With r2SCAN+rVV10, we obtain for a Ta atom (bonded to 5 Cl, and to O of the surface) of intact adsorbed TaCl5 on hydroxylated monoclinic ZrO2(-111), with 4.5 bridging OH per nm² (coverage 0.75 per nm²) (remark: a bond of the surface opens) a shortest Ta–Cl bond length of 2.34 Å, a largest bond length d(Ta–Cl) of 2.53 Å, a tantalum–oxygen bond distance to the surface of 1.83 Å and a vertical position with respect to the top non-H surface atom prior to adsorption of 1.7 Å.